Computed values

Q: What does r²SCAN+rVV10 give for Tl4BaSe7 (P4/mbm)?
A: The ΔEf is -0.6 eV/atom.

Task: estimate the r2SCAN result for CuPt-ordered GaAlAs2 (R3m).
Answer: V/N 23 Å3/atom

Q: What does r²SCAN+rVV10 give for CuCsO2F4 (C2/m)?
A: The net magnetic moment μ is 0.0 μ_B/atom.

Q: What does r2SCAN give for W2Nb2TiC5 (R-3m)?
A: The crystallographic density Dx is 10.37 g/cm^3, the energy relative to competing phases is 76 meV/atom, the cohesive energy Ec is 7.62 eV/atom and the total DOS at the Fermi energy is 0.24 per eV per atom.

Q: What does r2SCAN give for Bi2MgO (Pmna)?
A: The net magnetic moment μ is 0.0 μ_B/atom.

Q: What does HSEsol give for stannite HgCu2SiTe4 (I-42m)?
A: The V/N is 27 Å3/atom.

Task: estimate the r2SCAN result for SrK6I8 (Fm-3m).
Answer: ion-clamped dielectric constant (r²SCAN) 2.69

Q: What does HSE06 give for magnesium scandium sulfide (Fd-3m) (temperature: 300)?
A: The lattice part of the thermal conductivity parallel to c at room temperature (Boltzmann transport theory, HSE06 hybrid DFT) is 10.74 W/m-K.

Q: What does ensemble Monte Carlo (on r²SCAN's valleys corrected by HSE06) give for Zn5SeS4 (I-4m2)?
A: The electron drift velocity reduction from E_peak to 2E_peak is 35 %, the peak electron drift velocity is 1.87 10⁷ cm/s, the applied field needed to bring electrons to 90% of their highest drift velocity is 49 kV/cm, the electron mobility parallel to the electric field (Monte Carlo) is 520 cm²/Vs, the electron peak-velocity field is 64 kV/cm and the average energy per electron in an electric field of 100 kV/cm is 0.846 eV.

Task: estimate the r2SCAN result for NbSc2C2Se (P-3m1).
Answer: V/N 14 Å3/atom

Q: What does HSE06 give for CdMg7O8 (R-3m)?
A: The calculated VBM–CBM gap is 4.2 eV.

Q: What does HSE06 give for Cs3Y2ScSe3S3 (Cm)?
A: The calculated VBM–CBM gap is 2.7 eV.

Task: estimate the PBEsol result for Ni2PaGe2 (I4/mmm).
Answer: ΔEf -0.6 eV/atom

Task: estimate the r²SCAN+rVV10, for the best-conducting or the mean polarisation result for La2MgNS2 (P-3m1) (remark: above a zero of ε1 at 1.46 eV that is too damped to count).
Answer: lowest plasmon energy (best-conducting or mean polarization) 13.56 eV

Q: What does Meep, on r²SCAN with the gap of HSE06 give for nickel dioxide (Pnma)?
A: The WGP ER (λ = 365 nm) is 23.7 dB and the WGP transmittance at 365 nm is 64 %.

Task: estimate the r2SCAN result for Ga2Pt2Ge(01-12) (P-3m1).
Answer: work function φ 4.6 eV